Simulation summary

Calculations on Ga2AlP2Sb [P3m1] (on the lattice of Ga2AlAs2Sb) with DFT (LDA) yield a K0 of 52 GPa.
With DFT (LDA), we obtain for NiO [F-43m] a K0 of 189 GPa. In the lab, NiO (bunsenite, Fm-3m) shows a bulk modulus of 199 GPa (isothermal, XRD compression).